When ScGa₂Ge [P4/mmm, no. 123] is calculated with DFT (r2SCAN), the states at the Fermi level is 0.36 per eV per atom.
We ran DFT (r2SCAN) on Ti₂Mo₃Si₃ [Ibam, no. 72] and found that its states at the Fermi level is 0.55 per eV per atom.
We ran DFT (r2SCAN) on SrMn₂P₄ [I4/mmm, no. 139] and found that its states at the Fermi level is 0.33 per eV per atom.
We ran DFT (r2SCAN) on Zn₇Al [I4/mmm, no. 139] and found that its states at the Fermi level is 0.29 per eV per atom.
When Th₂Pt₄BeSi₃ [P4̄m2, no. 115] is calculated with DFT (r2SCAN), the states at the Fermi level is 0.54 per eV per atom.
When PtO(PO4) [C2/c] is calculated with DFT (r2SCAN), the states at the Fermi level is 0.22 per eV per atom.
When MoPdPt4 [C2/m] is calculated with DFT (r2SCAN), the states at the Fermi level is 1.04 per eV per atom.
We ran DFT (r2SCAN) on YNiBC [P4/nmm, no. 129] and found that its states at the Fermi level is 0.17 per eV per atom.
When Y5Ga3 [P4/ncc] is calculated with DFT (r2SCAN), the states at the Fermi level is 0.68 per eV per atom.
We ran r2SCAN+rVV10 on In₃BiSe [P2₁/m, no. 11] and found that its states at the Fermi level is 0.013 per eV per atom.
When SrAlF₆ [R3̄m, no. 166] is calculated with DFT (r2SCAN), the states at the Fermi level is 0.49 per eV per atom.
When CaPd₆Ga₄ [P6̄m2, no. 187] is calculated with DFT (r2SCAN), the states at the Fermi level is 0.30 per eV per atom.
We ran DFT (r2SCAN) on ScIrSn₂ [Cmcm, no. 63] and found that its states at the Fermi level is 0.39 per eV per atom.
When Ni₅CuGa₃ [P6₃/mcm, no. 193] is calculated with DFT (r2SCAN), the states at the Fermi level is 0.48 per eV per atom.
We ran DFT (r2SCAN) on Mg₃Ag₄In [R3̄m, no. 166] and found that its states at the Fermi level is 0.24 per eV per atom.
We ran DFT (r2SCAN) on Ti₄AsN₂ [Cmcm, no. 63] and found that its states at the Fermi level is 0.46 per eV per atom.
When RhPtZnGa [Pmmm, no. 47] is calculated with DFT (r2SCAN), the states at the Fermi level is 0.21 per eV per atom.
When SrCaPd2 [Fm-3m] is calculated with DFT (r2SCAN), the states at the Fermi level is 0.34 per eV per atom.
We ran DFT (r2SCAN) on Hf₆Al₂N [Fm3̄m, no. 225] and found that its states at the Fermi level is 0.90 per eV per atom.
When Ti₂SiSb₃ [P4̄m2, no. 115] is calculated with DFT (r2SCAN), the states at the Fermi level is 0.35 per eV per atom.
When Pt9ZnAl2 [P4/mmm] is calculated with DFT (r2SCAN), the states at the Fermi level is 0.75 per eV per atom.
When Y₃Ni₂Ge₄ [C2/m, no. 12] is calculated with DFT (r2SCAN), the states at the Fermi level is 0.44 per eV per atom.
We ran DFT (r2SCAN) on ThMn₄Al₈ [I4/mmm, no. 139] and found that its states at the Fermi level is 0.44 per eV per atom.
We ran r2SCAN+rVV10 on Ba2PtS3 [Immm] and found that its states at the Fermi level is 0.36 per eV per atom.